Simulation summary

crystal & space group & method & formation energy from the elements [eV atom⁻¹] \\
\hline
Cl1 N1 O3 & No. 7 & rev-vdW-DF2 & -0.18 \\
Cu11 La2 Zn6 & No. 166 & r2SCAN & -0.17 \\